Computed values

Co substituting for Mo adjacent to V_S in free-standing monolayer 2H-MoS<sub>2</sub> | HSE06 (remark: such sites, shapes and spins missed their lab check) | nearest-neighbor distance of the Co atom (to S) in the +1 charge state 2.20 angstrom | Bader charge of the Co atom in charge state +1 0.56 e | total spin magnetization for charge state 0 1 μB | nearest-neighbor distance of the Co atom (to S) in the 0 charge state 2.20 angstrom | Bader charge of the Co atom in charge state 0 0.59 e | total spin magnetization for charge state -1 0.0 μB
H-covered Si(110) surface, apart from the reacting sites, reaction H2S(g) → SH* + H* (dissociative adsorption) at two bonded surface atoms (bare Si and bare Si), 1.25 nm² cell | transition-state theory on RPBE//r2SCAN+rVV10 (remark: r2SCAN+rVV10 missed its lab check on barriers) | log10(rate/s⁻¹) per free site from the gas at 1 Torr, 600 °C 2.5 | log10(rate/s⁻¹) per free site from the gas at 1 Torr, 800 °C 2.5 | log10(rate/s⁻¹) per free site from the gas at 1 Torr, 1000 °C 2.5 | log10 k (s⁻¹) for barrier crossing from the adsorbed state, 400 °C 12.2
hydrogen substituting for oxygen (H_O) in a-InGaZnO<sub>4</sub> at a low density of 4.75 g/cm³, charge -1, with H bonded to Ga at 1.57 Å, Zn at 2.08 Å, and 2.43 Å from the nearest O | r2SCAN (remark: a learned potential made the glass; this method's wavenumbers just missed their lab check) | wavenumber of the stiffest harmonic H mode 1827 cm⁻¹ | Bader charge of H -0.42 e
B-doped wurtzite Al<sub>0.67</sub>Sc<sub>0.33</sub>N with B on 8.33% of cation sites, (0001) film at -2% biaxial strain, one quasi-random Al28Sc16B4N48 cell, single domain | LDA (remark: not checked against measurements) | second-order elastic constant C11 306 GPa | second-order elastic constant C12 167 GPa | second-order elastic constant C13 130 GPa | second-order elastic constant C33 207 GPa | second-order elastic constant C44 81 GPa
wurtzite AlN with Be on 8.33% of the cation sites and Sn on 8.33% of the cation sites, stress-free, one quasi-random Al40Be4Sn4N48 cell | r2SCAN+rVV10 | mass density 3.724 g/cm3 | effective polar phonon wavenumber perpendicular to c 630 cm⁻¹ | effective polar phonon frequency for E ∥ c 577 cm⁻¹
(0001) face of beta-Si<sub>3</sub>N<sub>4</sub> bearing 6.0 NH<sub>2</sub> and 6.0 NH species per square nanometre, surface N atom (bonded to H and Si, and to Ru of the adsorbate; accepting an H bond from N; 0.1 Å above the adsorbate-free surface's top heavy atom) beside the adsorbed product of the step N-H* + RuCp2 → N-Ru(C5H5)* + CpH, coverage 0.67 per nm² | r2SCAN ΔSCF on r2SCAN+rVV10 geometries (remark: its lab check passed, but had no case like this; the product may have lower forms) | N 1s binding energy (referenced to the vacuum level of the adsorbate-free surface, calibrated to one measured line) 400.64 eV | N 1s binding energy shift relative to the substrate peak 0.22 eV | initial-state component of the N 1s binding energy shift with respect to the substrate line 0.52 eV | N 1s core-level shift from the substrate line (final-state part only) -0.30 eV
gas-phase dissociative electron attachment e⁻ + AlH2(tBu) → AlH(tBu)⁻ + H | CCSD(T)//ωB97X-D3(BJ) (remark: not checked against measurements) | thermochemical reaction threshold ΔE(0 K) 2.37 eV
decomposition step of surface-bound cyclic C(CH<sub>2</sub>)CCHCHCH to cyclic C(CH)CCHCHCH plus adsorbed H on Al/Sc-terminated Al<sub>3</sub>Sc(111) | harmonic transition-state theory on RPBE//rev-vdW-DF2 | log10 of the forward rate constant in s⁻¹ at 200 °C 3.8 | log10 of the forward rate constant in s⁻¹ at 300 °C 5.5 | log10 of the forward rate constant in s⁻¹ at 400 °C 6.7 | log10 of the reverse rate constant in s⁻¹ at 300 °C, per site at unit coverages 4.8
gas-phase reaction Mo(MeCp)(CO)(NO) + HOSiH2OSiH2OH → MoH(OSiH2OSiH2OH)(MeCp)(CO)(NO), second reactant: a molecular model of a pair of neighbouring silanols; surface modeled: silica | transition-state theory with Eckart tunneling on ωB97M-V//ωB97X-D3(BJ) (remark: not checked against measurements; a proton relay through the neighboring OH wasn't searched, and can be far lower; overstated, as the saddle lies below the reactants) | log10 k<sub>HPL</sub> at 100 °C (k in cm³/molecule/s) -12.3 | log10 k<sub>HPL</sub> at 200 °C (k in cm³/molecule/s) -13.4 | log10 k<sub>HPL</sub> at 300 °C (k in cm³/molecule/s) -14.0 | log10 k<sub>HPL</sub> at 400 °C (k in cm³/molecule/s) -14.4
gaseous FeO(OH)2⁻, sextet, anion of: dihydroxooxoiron | ωB97X-D3(BJ) | shortest central atom–ligand distance d(Fe–O) 1.697 angstrom | maximum centre-to-ligand Fe–O distance 1.899 angstrom | minimum bond angle θ(O–Fe–O) 116 ° | maximum O–Fe–O valence angle 122 °
Si3N4 on Si(001), N atom (bonded to 3 Si at 1.68 to 1.87 Å; 0.0 Å from the defect's centre; 0.7 Å into the Si from the interface) at an N dangling bond (backed by two Si) (charge +1; 0.7 Å into the Si from the interface) in a stack | HSE06 (remark: one small model of the interface) | N IAO charge (ground state) -1.02 e
Rh<sub>2</sub>CaGe<sub>2</sub> [I4/mmm, #139], r2SCAN structure | HSE06 + Boltzmann transport with a constant mean free path (remark: the same calculation in r2SCAN missed its lab check; the mean Hall coefficient's sign depends on the scattering that is assumed) | ordinary Hall coefficient R<sub>0</sub> at 295 K in a weak field parallel to a (negative for electron-like carriers) 2.35 ×10⁻¹⁰ m³/C | ordinary weak-field Hall coefficient at 295 K with the field along the c axis (negative for electron-like carriers) -3.16 ×10⁻¹⁰ m³/C | ordinary Hall coefficient R<sub>0</sub> in the weak-field limit at 295 K, averaged over directions (negative for electron-like carriers) 0.513 ×10⁻¹⁰ m³/C